Calculated properties

BLYP+U run on LuRu2P2 (I4/mmm, #139) finished: DOS within ~0.2 eV of EF = 0.400 states/eV per atom
vdW-DF2 run on In4P2AsSb (P3m1) finished: bulk modulus K = 38 GPa